Calculated properties

DFT (r2SCAN) predicts that Ag6ZnSn (Amm2) has an average volume of silver atoms by Bader partitioning of 17.8 Å3, an average volume of zinc atoms by Bader partitioning of 14.5 Å3 and an average volume of tin atoms by Bader partitioning of 20.4 Å3.
DFT (r2SCAN) predicts that Ca2Pd2Al (Fdd2) has an average volume of calcium atoms by Bader partitioning of 14.9 Å3, an average volume of palladium atoms by Bader partitioning of 31.5 Å3 and an average volume of aluminum atoms by Bader partitioning of 16.9 Å3.
DFT (r2SCAN) predicts that O3-NaO<sub>2</sub>Rh has an average volume of sodium atoms by Bader partitioning of 7.4 Å3, an average volume of rhodium atoms by Bader partitioning of 12.4 Å3 and an average volume of oxygen atoms by Bader partitioning of 11.6 Å3.
DFT (r2SCAN) gives PdZnZr (No. 63) an average volume of zirconium atoms by Bader partitioning of 14.4 Å3, an average volume of palladium atoms by Bader partitioning of 21.9 Å3 and an average volume of zinc atoms by Bader partitioning of 15.4 Å3.
r2SCAN+rVV10 gives CsPS<sub>4</sub>Sn (No. 62) an average volume of cesium atoms by Bader partitioning of 37.5 Å3, an average volume of tin atoms by Bader partitioning of 22.7 Å3, an average volume of phosphorus atoms by Bader partitioning of 9.7 Å3 and an average volume of sulfur atoms by Bader partitioning of 29.8 Å3.
DFT (r2SCAN) gives YTiP (Pnma) an average volume of yttrium atoms by Bader partitioning of 15.9 Å3, an average volume of titanium atoms by Bader partitioning of 15.3 Å3 and an average volume of phosphorus atoms by Bader partitioning of 25.9 Å3.
DFT (r2SCAN) predicts that AuPd<sub>5</sub>Te (No. 123) has an average volume of palladium atoms by Bader partitioning of 16.6 Å3, an average volume of gold atoms by Bader partitioning of 17.9 Å3 and an average volume of tellurium atoms by Bader partitioning of 19.7 Å3.
DFT (r2SCAN) gives VFe2 (I4/mmm) an average volume of vanadium atoms by Bader partitioning of 10.4 Å3 and an average volume of iron atoms by Bader partitioning of 13.2 Å3.
DFT (r2SCAN) gives Ba2PtAg3In4 (P-4m2) an average volume of barium atoms by Bader partitioning of 28.1 Å3, an average volume of platinum atoms by Bader partitioning of 28.5 Å3, an average volume of silver atoms by Bader partitioning of 26.2 Å3 and an average volume of indium atoms by Bader partitioning of 25.4 Å3.
DFT (r2SCAN) predicts that AlCr<sub>8</sub>HfNb<sub>2</sub> (No. 160) has an average volume of hafnium atoms by Bader partitioning of 13.6 Å3, an average volume of niobium atoms by Bader partitioning of 14.9 Å3, an average volume of chromium atoms by Bader partitioning of 13.7 Å3 and an average volume of aluminum atoms by Bader partitioning of 11.2 Å3.
r2SCAN+rVV10 predicts that sodium lanthanum sulfide (No. 166) has an average volume of sodium atoms by Bader partitioning of 9.6 Å3, an average volume of lanthanum atoms by Bader partitioning of 21.1 Å3 and an average volume of sulfur atoms by Bader partitioning of 34.9 Å3.
DFT (r2SCAN) predicts that Au<sub>7</sub>Bi<sub>2</sub>In<sub>2</sub>Sn (No. 12) has an average volume of gold atoms by Bader partitioning of 22.9 Å3, an average volume of indium atoms by Bader partitioning of 22.3 Å3, an average volume of tin atoms by Bader partitioning of 17.8 Å3 and an average volume of bismuth atoms by Bader partitioning of 27.8 Å3.
DFT (r2SCAN) predicts that Mg3In5Ga3 (P-62m) has an average volume of magnesium atoms by Bader partitioning of 8.2 Å3, an average volume of indium atoms by Bader partitioning of 30.5 Å3 and an average volume of gallium atoms by Bader partitioning of 25.3 Å3.
r2SCAN+U predicts that Ag<sub>2</sub>CuO<sub>4</sub>Rh (No. 10) has an average volume of silver atoms by Bader partitioning of 18.7 Å3, an average volume of copper atoms by Bader partitioning of 9.3 Å3, an average volume of rhodium atoms by Bader partitioning of 10.7 Å3 and an average volume of oxygen atoms by Bader partitioning of 10.8 Å3.
DFT (r2SCAN) gives In<sub>5</sub>O<sub>12</sub>Y<sub>3</sub> (No. 230) an average volume of yttrium atoms by Bader partitioning of 12.7 Å3, an average volume of indium atoms by Bader partitioning of 13.5 Å3 and an average volume of oxygen atoms by Bader partitioning of 14.1 Å3.
DFT (r2SCAN) gives Rb3IrF6 (C2/m) an average volume of rubidium atoms by Bader partitioning of 26.1 Å3, an average volume of iridium atoms by Bader partitioning of 14.0 Å3 and an average volume of fluorine atoms by Bader partitioning of 15.9 Å3.
DFT (r2SCAN) gives C<sub>3</sub>Hf<sub>4</sub>N (No. 166) an average volume of hafnium atoms by Bader partitioning of 11.0 Å3, an average volume of carbon atoms by Bader partitioning of 13.8 Å3 and an average volume of nitrogen atoms by Bader partitioning of 13.0 Å3.
DFT (r2SCAN) predicts that URhGa$_5$ (#123) has an average volume of uranium atoms by Bader partitioning of 20.7 Å3, an average volume of rhodium atoms by Bader partitioning of 19.5 Å3 and an average volume of gallium atoms by Bader partitioning of 17.3 Å3.
DFT (r2SCAN) gives ZnGa2 (I4/mmm) an average volume of zinc atoms by Bader partitioning of 15.0 Å3 and an average volume of gallium atoms by Bader partitioning of 17.3 Å3.
DFT (r2SCAN) predicts that Al<sub>2</sub>CuPd<sub>8</sub> (No. 12) has an average volume of palladium atoms by Bader partitioning of 16.9 Å3, an average volume of copper atoms by Bader partitioning of 11.8 Å3 and an average volume of aluminum atoms by Bader partitioning of 5.8 Å3.
r2SCAN+U gives IrNiO<sub>6</sub>Pt (No. 163) an average volume of nickel atoms by Bader partitioning of 9.2 Å3, an average volume of platinum atoms by Bader partitioning of 12.0 Å3, an average volume of iridium atoms by Bader partitioning of 10.8 Å3 and an average volume of oxygen atoms by Bader partitioning of 10.8 Å3.
DFT (r2SCAN) predicts that PbInIO6 (P312) has an average volume of lead atoms by Bader partitioning of 22.4 Å3, an average volume of indium atoms by Bader partitioning of 12.1 Å3, an average volume of iodine atoms by Bader partitioning of 8.6 Å3 and an average volume of oxygen atoms by Bader partitioning of 15.2 Å3.
DFT (r2SCAN) predicts that GeNZr<sub>2</sub> (No. 194) has an average volume of zirconium atoms by Bader partitioning of 13.7 Å3, an average volume of germanium atoms by Bader partitioning of 23.5 Å3 and an average volume of nitrogen atoms by Bader partitioning of 12.6 Å3.
DFT (r2SCAN) gives O<sub>15</sub>Sr<sub>3</sub>Ta<sub>5</sub> (No. 127) an average volume of strontium atoms by Bader partitioning of 17.1 Å3, an average volume of tantalum atoms by Bader partitioning of 9.1 Å3 and an average volume of oxygen atoms by Bader partitioning of 14.0 Å3.